Calculated properties

* Sc(SH)S [Cmc21]: r2SCAN + spin-orbit coupling valence spin splitting 0.00 meV, conduction spin splitting 0.00 meV
* AuK5O2Po [P4/mmm]: r2SCAN + spin-orbit coupling valence spin splitting 0.00 meV, valence spin splitting coefficient α 0.00 eV Å, conduction spin splitting 0.00 meV, conduction spin splitting coefficient α 0.00 eV Å
* P2S3Se3Sn [R3]: r2SCAN + spin-orbit coupling valence spin splitting 12 meV, conduction spin splitting 0.00 meV, conduction spin splitting coefficient α 0.23 eV Å
* Cs4P2Zn [R-3m]: r2SCAN + spin-orbit coupling valence spin splitting 0.00 meV, valence spin splitting coefficient α 0.00 eV Å, conduction spin splitting 0.00 meV, conduction spin splitting coefficient α 0.00 eV Å
* CdKLaO3 [P21/m]: r2SCAN + spin-orbit coupling valence spin splitting 0.00 meV, valence spin splitting coefficient α 0.00 eV Å, conduction spin splitting 0.00 meV, conduction spin splitting coefficient α 0.00 eV Å
* As5La [P21/m]: r2SCAN + spin-orbit coupling valence spin splitting 0.00 meV, valence spin splitting coefficient α 0.00 eV Å, conduction spin splitting 0.00 meV, conduction spin splitting coefficient α 0.00 eV Å
* Cl8In2Sr3 [C2/m]: r2SCAN + spin-orbit coupling valence spin splitting 0.00 meV, valence spin splitting coefficient α 0.00 eV Å, conduction spin splitting 0.00 meV, conduction spin splitting coefficient α 0.00 eV Å
* Al2O3 [Pnnm]: r2SCAN + spin-orbit coupling valence spin splitting 0.00 meV, valence spin splitting coefficient α 0.00 eV Å, conduction spin splitting 0.00 meV, conduction spin splitting coefficient α 0.00 eV Å